Q: What does HISS give for a F atom occupying an O lattice site in monoclinic hafnium oxide (space group P2_1/c, no. 14) (O site, CN = 3 (Hf), d_avg = 2.08 Å, M = 0 μB (q = +1), 1 μB (q = 0)) (remark: the host also self-traps holes; such values missed their lab check)?
A: The photon energy of vertical emission on hole capture at charge 0, if radiative is 5.15 eV.

Task: estimate the DD-r2SCAN result for the In vacancy in zinc-blende indium phosphide (space group F-43m, no. 216) (spin state with total moment 1 μB for defect charge -2 and 0 μB for defect charge -3) (remark: such values missed their lab check).
Answer: vertical PL energy, conduction band electron captured by the defect at q = -2 0.07 eV, vertical absorption energy for exciting an electron from the defect at charge -3 to the conduction band 0.75 eV, photon energy of vertical emission on hole capture at charge -3, if radiative 0.73 eV and vertical optical transition energy for hole ionization at q = -2 1.41 eV

Task: estimate the DD-r2SCAN result for the complex formed by a Li atom occupying a Ga lattice site and a H interstitial defect in alpha-gallium nitride (spin state with total moment 2 μB for defect charge +1 and 1 μB for defect charge 0) (remark: such values missed their lab check).
Answer: vertical PL energy, conduction band electron captured by the defect at q = +1 2.60 eV and vertical optical transition energy for hole ionization at q = +1 1.09 eV

Q: What does DD-r2SCAN give for an Os interstitial defect in c-silicon (spin state with total moment 1 μB for defect charge +1 and 2 μB for defect charge 0) (remark: such values missed their lab check)?
A: The vertical PL energy, conduction band electron captured by the defect at q = +1 is 0.83 eV, the vertical absorption energy for exciting an electron from the defect at charge 0 to the conduction band is 0.87 eV, the photon energy of vertical emission on hole capture at charge 0, if radiative is 0.27 eV and the vertical optical transition energy for hole ionization at q = +1 is 0.32 eV.